First-principles data

Calculations on a (11-20)-oriented CdHg2Zn2S5 surface [R3m] (4.0 Å film) with HSEsol+SOC yield an E_vac − E_VBM of 6.42 eV.

Calculations on a (10-10)-oriented Ca2VIr3 surface [P63/mmc] (14.2 Å film) with DFT (PBEsol) yield a work function of 3.21 eV.

With r2SCAN+rVV10, we obtain for Hf2Pt3S7Se3 [Cm] (remark: doubtful) an electron effective mass of 0.83 m_e.

With HSE06 hybrid DFT, we obtain for a neutral calcium monovacancy (12-fold site) in Ca3Ag2Al9 [C2/m] (28-atom cell, from the pure elements) (remark: doubtful: it includes the strain energy of another functional's geometry) an E_form of 2.70 eV.

Calculations on manganese replacing iridium in BaIrNiSi2 [I-4m2] (1 in 5) with DFT (PBEsol) yield a density of states within about 0.4 eV of the Fermi energy of 0.521 states/eV per atom.

With DFT (PBEsol), we obtain for a (010)-oriented Cu2NiO3 surface [Pmmn] (18.7 Å film) (remark: not the ground state) a work function of 4.83 eV.

Calculations on a (100)-oriented Rh4Co5 surface [I4/mmm] (7.7 Å film) with HISS (remark: doubtful: the run may have ended in a false, metastable or unconverged electronic or spin state) yield a net magnetization of 1.71 Bohr magnetons per atom.

Calculations on a neutral Se vacancy (site 4 of 7) in NbW3Se7Te [P3m1] (48-atom cell) with r2SCAN+rVV10 yield a density of states within about 0.4 eV of the Fermi energy of 0.152 states/eV per atom.

Calculations on a (100)-oriented Pt7Ag4 surface [C2/m] (8.9 Å film) with EAM (force field) yield a surface formation energy of 1.30 J m-2.

Calculations on gold replacing copper (site 3 of 3) in AgCu3Zn4 [P4/mmm] (1 in 12) with r2SCAN+D3(BJ)-ATM yield a density of states within about 0.4 eV of the Fermi energy of 0.242 states/eV per atom.

Calculations on a neutral silicon-on-gallium antisite in SrCaGaSi [Amm2] (28-atom cell, from the pure elements) with PET-OMAD-S (machine-learned potential) yield an E_form of -0.15 eV.

With SevenNet-0 (machine-learned potential), we obtain for a neutral zinc-on-sodium antisite in K3NaZn2Sn2 [Pm] (32-atom cell, from the pure elements) an E_form of 0.46 eV.

With HISS, we obtain for a (110)-oriented HfTiSe4 surface [Imma] (7.7 Å film) an EA of 5.04 eV.

With DD-r2SCANH, we obtain for scandium replacing yttrium in gamma-Y2Si2O7 (1 in 8) a computed largest eigenvalue gap in the neighborhood of the Fermi level of 8.508 eV and a computed ε(lowest unoccupied) − ε(highest occupied) of 8.508 eV.

With r2SCAN+rVV10, we obtain for a (110)-oriented TaNiAl2 surface [P4/mmm] (8.0 Å film) a density of states within about 0.2 eV of the Fermi energy of 0.458 states/eV per atom.

Calculations on Ag9Cu [C2/m] with r2SCAN meta-GGA yield a shortest interatomic distance of 2.754 Å.

With PET-OMat-S+D3(BJ) (machine-learned potential), we obtain for Au2AlGaS4 [I222] an isotropic shear modulus μ (Hill approximation) of 16.94 GPa, a Hill-averaged Young's modulus of 43.08 GPa, a highest phonon frequency at q = 0 for the cell used in the calculation of 456.7 cm-1, an enthalpy of mixing ΔH_mix from the Ibam end members AuAlS2 and AuGaS2 of 1.866 meV/atom and a Voigt-Reuss-Hill Poisson ratio ν_VRH of 0.271.

With HSE06 hybrid DFT, we obtain for a (110)-oriented Mn2FeGa surface [Fm-3m] (4.1 Å film) a net magnetization of 2.67 Bohr magnetons per atom.

Calculations on Mn4AlZn3 [I4/mmm] with HSE06 hybrid DFT yield a ΔH_f of -0.07 eV per atom.

Calculations on gold replacing nickel (next to 12 Ni) in Fe3Ni13 [P-6m2] (1 in 39) with MACE-MPA-0 (machine-learned potential) yield an energy of substitution of 0.66 eV.

Calculations on mercury replacing zinc in Mg2ZnO3 [P42/mmc] (1 in 8) with r2SCAN meta-GGA yield a computed largest eigenvalue gap in the neighborhood of the Fermi level of 2.194 eV and a computed ε(lowest unoccupied) − ε(highest occupied) of 2.194 eV.

Calculations on beta-Mn-type Mo3Al2C with r2SCAN meta-GGA yield a density of states within about 0.4 eV of the Fermi energy of 0.628 states/eV per atom.

Calculations on Ge substituting for As in Cu3AsS2Se2 [Fmm2] (1 in 4) with r2SCAN+D3(BJ) yield a density of states within about 0.4 eV of the Fermi energy of 0.325 states/eV per atom.

Calculations on a (100)-oriented In5As4Sb surface [Imm2] (6.6 Å film) with HSE06 hybrid DFT (remark: doubtful: it includes the strain energy of another functional's geometry) yield a surface formation energy of 0.53 J m-2.